DFT results

Cr₂CoNi (No. 47) | r2SCAN | bare intraband plasma frequency ħω_p: 3.78 eV | lowest principal unscreened plasma frequency: 3.53 eV | lowest bulk plasmon energy: 11.53 eV | solar absorptance αs (opaque): 38 % | visible light transmittance of a 10 nm film: 10 % | spectral extent of optical hyperbolicity: 0.00 eV
CaPdCu₄ (No. 216) | r2SCAN | interband ε2 averaged over 800–2500 nm: 45
CrTi2S6 (C2/m) | r²SCAN+rVV10 | enthalpy of formation: -1.25 eV/atom
HfCuAl (No. 44) | r2SCAN | DOS(EF) (with SOC): 0.49 per eV per atom | cohesive energy including spin-orbit coupling: 4.89 eV/atom
AgPdO₂ (No. 98) | r2SCAN | volume per atom: 13.5 Å^3/atom
Ti₂Ni₃Rh₃ (No. 47) | r2SCAN | Ti-3d N(EF) per eV per Ti atom: 0.29 | Ni-3d N(EF) per eV per Ni atom: 0.42 | Rh-4d N(EF) per eV per Rh atom: 0.42
In2Te3 (P21/c) | r²SCAN+rVV10 | formation energy relative to the convex hull: 24 meV/atom | cohesive energy (E_coh): 2.96 eV/atom | D_calc: 5.56 g/cm^3 | DFT+SOC formation energy: -0.392 eV/atom [expt.: In2Te3 (F-43m): cohesive energy 2.72 eV per atom (heats of formation), density 5.78 g/cm³ (300 K), formation enthalpy -47.4 kcal/mol (298 K, combustion calorimetry)]
Sr₄Pt₂Zn₃ (No. 12) | r2SCAN | average Bader volume per Sr atom: 25.4 Å³ | average Bader volume per Pt atom: 31.5 Å³ | average Bader volume per Zn atom: 26.9 Å³
PbSnSe2 (P4/mmm) | r²SCAN+rVV10 | ⟨q_Bader⟩(Pb): 0.94 e | ⟨q_Bader⟩(Sn): 0.91 e | ⟨q_Bader⟩(Se): -0.93 e
LiIrTeO6 (P-31c) | HSE06 | calculated direct band gap: 0.96 eV
Sr₃Ag₄Si₂ (No. 12) | r2SCAN | intensity reflection coefficient at 450 nm: 53 % | intensity reflection coefficient at 550 nm: 63 % | intensity reflection coefficient at 633 nm: 63 % | intensity reflection coefficient at 650 nm: 63 %
K2NaMgBr5 (Cmc21) | HSE06 | calculated band gap Eg: 5.10 eV